{"formula": "orthorhombic Rb2O2H2SeCl4", "sg": "Cmc21", "xc": "DFT-r2SCAN", "electrons per atom (filled shells, Se 4p)": 2.3, "band centre from the valence band top (filled shells, Se 4p) [eV]": -4.75, "electrons per atom (filled shells, Cl 3p)": 5.5, "band centre from the valence band top (filled shells, Cl 3p) [eV]": -1.26}
{"formula": "orthorhombic Cu2PtS4", "sg": "Imma", "xc": "DFT-r2SCAN", "volume [Å³/atom]": 17.2}
{"formula": "monoclinic NaLi2Tl3Br6", "sg": "C2/m", "xc": "r²SCAN+rVV10", "energy above hull [meV/atom]": 44, "cohesive energy [eV/atom]": 3.01, "density [g/cm³]": 5.54, "formation energy with spin-orbit coupling [eV/atom]": -1.269}
{"formula": "tetragonal trizinc diantimonide", "sg": "P-421m", "xc": "DFT-r2SCAN", "field gradient Vzz (Sb) [×10²¹ V/m²]": -3.73, "field gradient's asymmetry (Sb)": 0.58, "quadrupole coupling size (Sb) [MHz]": 49.0, "highest NQR line (Sb) [MHz]": 13.9}
{"formula": "monoclinic Pd8PtTe2", "sg": "C2/m", "xc": "DFT-r2SCAN", "unscreened plasma energy of free electrons [eV]": 3.34, "least unscreened plasma energy over polarisations [eV]": 2.69, "plasmonic quality −ε1/ε2 at 633 nm": 0.41, "sunlight absorbed by an opaque piece [%]": 34, "daylight through a 10 nm film [%]": 23, "width of hyperbolic range [eV]": 0.00}
{"formula": "tetragonal Ga2SiSe", "sg": "I-42d", "xc": "DFT-r2SCAN", "band centre from the valence band top (filled shells, Se 4p) [eV]": -3.58}
{"formula": "monoclinic palladium(II) bromide", "sg": "C2/c", "xc": "r²SCAN+rVV10", "mean electron effective mass [m_e]": 0.69}
{"formula": "monoclinic Ni2V8O15", "sg": "C2/c", "xc": "r²SCAN+U", "mean Bader basin volume (Ni) [Å³]": 8.7, "mean Bader basin volume (V) [Å³]": 7.6, "mean Bader basin volume (O) [Å³]": 11.4}
{"formula": "tetragonal CaSn3", "sg": "P4mm", "xc": "DFT-r2SCAN", "plasma frequency [eV]": 4.06, "rms Fermi velocity [×10⁵ m/s]": 8.51, "resistivity times mean free path [×10⁻¹⁶ Ω m²]": 28.0, "lowest plasma frequency [eV]": 3.40, "highest plasma frequency [eV]": 4.35, "resistivity times mean free path along best axis [×10⁻¹⁶ Ω m²]": 24.9}
{"formula": "Cu14AuGa", "sg": "Amm2", "xc": "DFT-r2SCAN", "electrons per atom (filled shells, Cu 3d)": 9.8, "band centre from the Fermi level (filled shells, Cu 3d) [eV]": -3.01, "electrons per atom (filled shells, Au 5d)": 9.7, "band centre from the Fermi level (filled shells, Au 5d) [eV]": -5.79, "electrons per atom (filled shells, Ga 4s)": 1.4, "band centre from the Fermi level (filled shells, Ga 4s) [eV]": -7.39}
{"formula": "triclinic Rb2Cd3Sn2S8", "sg": "P-1", "xc": "r²SCAN+rVV10", "mean Bader charge (Rb) [e]": 0.85, "mean Bader charge (Cd) [e]": 0.90, "mean Bader charge (Sn) [e]": 1.57, "mean Bader charge (S) [e]": -0.94}
{"formula": "orthorhombic Y2FeB6", "sg": "Pbam", "xc": "DFT-r2SCAN", "permittivity at 633 nm (ε1)": 8.5, "permittivity at 633 nm (ε2)": 18}
{"formula": "monoclinic SnTe2Se6", "sg": "C2/m", "xc": "r²SCAN+rVV10", "electrons per atom (filled shells, Sn 5s)": 1.3, "band centre from the valence band top (filled shells, Sn 5s) [eV]": -7.92, "electrons per atom (filled shells, Sn 5p)": 2.1, "electrons per atom (filled shells, Te 5s)": 2.0, "band centre from the valence band top (filled shells, Te 5s) [eV]": -11.48, "electrons per atom (filled shells, Te 5p)": 3.2}
{"formula": "triclinic C8H32Mg2N2O24", "sg": "P-1", "xc": "r²SCAN+rVV10", "electrons per atom (filled shells, O 2p)": 5.0, "band centre from the valence band top (filled shells, O 2p) [eV]": -3.45}
{"formula": "tetragonal Ag2MgF4", "sg": "I4/mmm", "xc": "DFT-HSE06", "theoretical least direct gap [eV]": 3.74, "theoretical band gap with spin-orbit coupling [eV]": 3.33}
{"formula": "monoclinic Cu4Zn5Si", "sg": "C2/m", "xc": "DFT-r2SCAN", "field gradient Vzz (Si) [×10²¹ V/m²]": 4.41, "field gradient's asymmetry (Si)": 0.32}
{"formula": "tetragonal CaPt4P2", "sg": "P42/mnm", "xc": "DFT-r2SCAN", "theoretical band gap [eV]": 0.00}
{"formula": "Ho3Al5O12", "sg": "Ia-3d", "xc": "DFT-r2SCAN", "mean Bader charge (Ho) [e]": 2.22, "mean Bader charge (Al) [e]": 2.57, "mean Bader charge (O) [e]": -1.63}
{"formula": "tetragonal MnInAlS4", "sg": "I-4", "xc": "DFT-r2SCAN", "distance to the next valence band of its spin [eV]": 0.20}
{"formula": "Cu5AuGa2", "sg": "I4/mmm", "xc": "DFT-r2SCAN", "states at the Fermi level per eV per atom of its element (Cu 3d)": 0.099, "states at the Fermi level per eV per atom of its element (Au 5d)": 0.11, "states at the Fermi level per eV per atom of its element (Ga 4s)": 0.077, "states at the Fermi level per eV per atom of its element (Ga 4p)": 0.49}
{"formula": "AgNiF3", "sg": "Cmcm", "xc": "r²SCAN+U shifted to the HSE06 gap", "refractive index at long wavelengths": 1.68, "electronic permittivity": 2.82, "refractive index at 589 nm": 1.70, "birefringence at long wavelengths": 0.039, "birefringence at 589 nm": 0.042, "Abbe number": 49}
{"formula": "monoclinic Ca2ScSbO6", "sg": "P21/m", "xc": "DFT-r2SCAN", "nearest neighbours (Sb–O) [Å]": 1.96, "nearest neighbours (Sc–O) [Å]": 2.04, "nearest neighbours (Ca–O) [Å]": 2.29}
{"formula": "Mn5Si3-type Y5Si3", "xc": "DFT-r2SCAN", "nearest neighbours (Y–Si) [Å]": 2.91}
{"formula": "Pd3Te2", "sg": "Cmcm", "xc": "DFT-r2SCAN", "shear modulus [GPa]": 26.0, "Young's modulus [GPa]": 72.4, "Poisson ratio": 0.39, "density [g/cm³]": 9.62, "hydrostatic bulk modulus [GPa]": 113, "universal anisotropy index": 0.18, "expt.": "density = 9.87 g/cm³ (Rh3Te2 type, X-ray density, X-ray diffraction)"}
{"formula": "tetragonal Y3AuIn2", "sg": "P4/mmm", "xc": "DFT-r2SCAN", "formation energy [eV/atom]": -0.71}
{"formula": "orthorhombic Y5Al2Sb2", "sg": "Cmce", "xc": "r²SCAN+rVV10", "states at the Fermi level [per eV per atom]": 0.41}
{"formula": "La3Y3Si4", "sg": "Amm2", "xc": "DFT-r2SCAN", "formation energy [eV/atom]": -0.68}
{"formula": "monoclinic Sm4Mg7Ge6", "sg": "C2/m", "xc": "DFT-r2SCAN", "elastic constant (C44) [GPa]": 51.5, "elastic constant (C55) [GPa]": 43.2, "elastic constant (C66) [GPa]": 55.1, "elastic constant (C15) [GPa]": 11.1, "elastic constant (C25) [GPa]": -8.4, "elastic constant (C35) [GPa]": -1.1}
{"formula": "tetragonal Cu6TaVSe8", "sg": "P-4m2", "xc": "r²SCAN + SOC", "valence spin splitting [meV]": 0.00, "conduction spin splitting [meV]": 0.00}
{"formula": "hexagonal NiCu3", "sg": "P-6m2", "xc": "r²SCAN + SOC", "orbital moments (spins along c, Ni) [μB]": 0.038, "orbital moments (spins along a, Ni) [μB]": 0.029}
{"formula": "monoclinic NiCo3Te8", "sg": "C2/m", "xc": "r²SCAN+rVV10", "formation energy [eV/atom]": -0.20}
{"formula": "cubic CaPd4Ag", "sg": "F-43m", "xc": "DFT-r2SCAN", "plasma frequency [eV]": 4.59, "rms Fermi velocity [×10⁵ m/s]": 4.80, "resistivity times mean free path [×10⁻¹⁶ Ω m²]": 12.1}